Calculated properties

| Compound | Case | Theory | Remark | Log10 of the rate constant of the reaction from the adsorbed state in s⁻¹ (250 °C) |
|---|---|---|---|---|
| amorphous SiO₂ surface with an OH density of 4.1 nm⁻² | reaction O-[C4H12NSi]* + MoCp2H2 → O-MoH(C5H5)2* + [C4H12NSi]H (MoCp2H2 = bis(cyclopentadienyl)dihydridomolybdenum) at a full inhibitor layer of bis(dimethylamino)dimethylsilane (bound by SiMe2(NMe2)2 + H* → SiC4H12N* + C2H7N; 2.1 per nm²), less one molecule per cell,, 1.45 nm² cell, gas at 10 Pa | transition-state theory on optB88-vdW//r²SCAN+rVV10 | not checked against measurements; an unconfirmed saddle; one patch of a glass that a learned potential made; the reference layer relaxed to a lower form; the slab has a lower form; with estimated vibrations | -14.2 |
| β-Si₃N₄(0001) with 6.0 OH/nm² and 6.0 NH/nm² | reaction N-H* + Mo(NMe2)4 → N-Mo(NMe2)3* + HNMe2 (Mo(NMe2)4 = tetrakis(dimethylamido)molybdenum), 1.50 nm² cell, gas at 10 Pa | transition-state theory on ωB97M-V//r²SCAN+rVV10 | r2SCAN+rVV10 missed its lab check on sticking probabilities; a higher saddle may lie on the way; an unconfirmed saddle; its electronic state is in doubt; the slab has a lower form; with estimated vibrations | -2.6 |
| amorphous HfO2 with 6.7 OH per nm² | reaction O-H* + HfCp2Me2 → O-Hf(C5H5)2Me* + CH4 (HfCp2Me2 = bis(cyclopentadienyl)dimethylhafnium) at a full inhibitor layer of acetylacetone (enol) (bound by Hacac + OH* → C5H7O2* + H2O; 3.3 per nm²), 1.19 nm² cell, gas at 10 Pa | transition-state theory on rev-vdW-DF2//r²SCAN+rVV10 | not checked against measurements; a surface atom is drawn up, over an unknown barrier; an unconfirmed saddle; one patch of a glass that a learned potential made; with estimated vibrations | -9.4 |
| bare Ru(0001) | reaction HCOOH → CHO2* + H* (by C-H scission), 1.01 nm² cell, gas at 10 Pa | transition-state theory on optB88-vdW//r²SCAN+rVV10 | r2SCAN+rVV10 missed its lab check on sticking probabilities; a lower path may exist; the saddle may be that of another motion | 7.9 |
| amorphous Al₂O₃ surface with an OH density of 7.2 nm⁻² | reaction Mo(MeCp)(CO)2(NO) → Mo(MeCp)(CO)(NO)* + CO (Mo(MeCp)(CO)2(NO) = dicarbonyl(methylcyclopentadienyl)(nitrosyl)molybdenum) at a full inhibitor layer of acetylacetone (enol) (bound by Hacac + OH* → C5H7O2* + H2O; 3.6 per nm²), less one molecule per cell,, 1.11 nm² cell, gas at 10 Pa | transition-state theory on ωB97M-V//r²SCAN+rVV10 | not checked against measurements; one patch of a glass that a learned potential made; the slab has a lower form; with estimated vibrations | -5.9 |